Carbon diffusing interstitially in rhenium [P6_3/mmc, No. 194] (direction of maximum diffusivity, which lies in the (001) plane) was studied in r2SCAN+rVV10 + harmonic transition-state theory on rescaled r2SCAN geometries and vibrations (remark: the same calculation in r2SCAN missed its lab check on diffusivities), where its log10 diffusivity (m²/s, T = 100 °C) equals -39.6, its log10 diffusivity (m²/s, T = 400 °C) equals -24.5, its log10 diffusivity (m²/s, T = 800 °C) equals -17.5, its diffusion Ea (local Arrhenius slope, 400 °C) equals 2.51 eV and its log10 of the diffusion pre-exponential factor D0 (m²/s) at 400 °C equals -5.7.
a single H atom inserted into amorphous Ru70Ta30 (ensemble average over cells, tunneling effects ignored) was studied in RPBE + harmonic transition-state theory on rescaled r2SCAN geometries and vibrations (remark: the same calculation in r2SCAN missed its lab check on diffusion barriers; for H in metallic glasses such barriers are mostly above the measured ones; a learned potential made the glass; may be off by several orders of magnitude), where its base-10 logarithm of the diffusivity in m²/s at 25 °C equals -16.0, its base-10 logarithm of the diffusivity in m²/s at 100 °C equals -14.1 and its base-10 logarithm of the diffusivity in m²/s at 400 °C equals -10.8.
Phosphorus diffusing interstitially in rhodium aluminide [Pm-3m, No. 221] was studied in RPBE + harmonic transition-state theory on rescaled r2SCAN geometries and vibrations (remark: not checked against measurements; the small cell strains the interstitial, raising its energy; the small cell strains the saddle, raising its energy; most of the impurity would be trapped at vacancies, so a measured diffusivity would be lower), where its log10 diffusivity (m²/s, T = 100 °C) equals -14.2, its log10 diffusivity (m²/s, T = 400 °C) equals -10.9, its log10 diffusivity (m²/s, T = 800 °C) equals -9.4, its diffusion Ea (local Arrhenius slope, 400 °C) equals 0.54 eV and its log10 of the diffusion pre-exponential factor D0 (m²/s) at 400 °C equals -6.9.
Within PBEsol + harmonic transition-state theory on rescaled r2SCAN geometries and vibrations, fluorine diffusing interstitially in tungsten disilicide [I4/mmm, No. 139] (direction of maximum diffusivity, which lies in the (001) plane) (remark: not checked against measurements; most of the impurity would be trapped at vacancies, so a measured diffusivity would be lower) is found to have a log10 diffusivity (m²/s, T = 100 °C) of -10.3, a log10 diffusivity (m²/s, T = 400 °C) of -8.8, a log10 diffusivity (m²/s, T = 800 °C) of -8.1, a diffusion Ea (local Arrhenius slope, 400 °C) of 0.25 eV and a log10 of the diffusion pre-exponential factor D0 (m²/s) at 400 °C of -6.9.
a single C atom inserted into amorphous TiN (ensemble average over cells, tunneling effects ignored) was studied in r2SCAN + harmonic transition-state theory (remark: not checked against measurements; a site's energy may be too low, if the glass itself settled; a most stable site has a host atom moved to another place, and a lower one may have been missed; leaves out a cell with no converged saddle; for H in metallic glasses such barriers are mostly above the measured ones; a learned potential made the glass; may be off by several orders of magnitude), where its base-10 logarithm of the diffusivity in m²/s at 25 °C equals -73.3, its base-10 logarithm of the diffusivity in m²/s at 100 °C equals -59.9 and its base-10 logarithm of the diffusivity in m²/s at 400 °C equals -36.2.
Within PBEsol + harmonic transition-state theory on rescaled RPBE geometries and vibrations, helium diffusing interstitially in cobalt [P6_3/mmc, No. 194] (ferromagnetic, in the slowest direction, within the (001) plane) (remark: not checked against measurements; rough, as the barrier is comparable to kT; most of the impurity would be trapped at vacancies, so a measured diffusivity would be lower) is found to have a log10 diffusivity (m²/s, T = 100 °C) of -8.9, a log10 diffusivity (m²/s, T = 400 °C) of -7.9, a log10 diffusivity (m²/s, T = 800 °C) of -7.4, a diffusion Ea (local Arrhenius slope, 400 °C) of 0.17 eV and a log10 of the diffusion pre-exponential factor D0 (m²/s) at 400 °C of -6.6.
a single C atom inserted into amorphous Ta75Si25 (ensemble average over cells, tunneling effects ignored) was studied in RPBE + harmonic transition-state theory on rescaled r2SCAN geometries and vibrations (remark: not checked against measurements; the glass itself settled at a site, which makes this unsure; a most stable site has a host atom moved to another place, and a lower one may have been missed; for H in metallic glasses such barriers are mostly above the measured ones; a learned potential made the glass; may be off by several orders of magnitude), where its base-10 logarithm of the diffusivity in m²/s at 25 °C equals -48.0, its base-10 logarithm of the diffusivity in m²/s at 100 °C equals -39.7 and its base-10 logarithm of the diffusivity in m²/s at 400 °C equals -24.9.